crystal  symmetry  system  method  decohesion energy without relaxation at a separation of 0.25 Å beyond the equilibrium interplanar spacing [J/m²]  decohesion energy without relaxation at a separation of 0.45 Å beyond the equilibrium interplanar spacing [J/m²]  decohesion energy without relaxation at a separation of 0.6 Å beyond the equilibrium interplanar spacing [J/m²]  decohesion energy without relaxation at a separation of 0.65 Å beyond the equilibrium interplanar spacing [J/m²]  decohesion energy without relaxation at a separation of 0.9 Å beyond the equilibrium interplanar spacing [J/m²]  decohesion energy without relaxation at a separation of 1.4 Å beyond the equilibrium interplanar spacing [J/m²]
moly disilicide  I4/mmm  cleavage along a (001) plane doped with Sn at Si sites, C11b structure, 2.44 Sn per nm² or 1 per 4 primitive cells of the plane, charge-neutral cell, cleaved between atomic planes 1.33 Å apart, Si-terminated on both sides  DFT-r2SCAN  0.343  0.890  1.349  1.503  2.245  3.356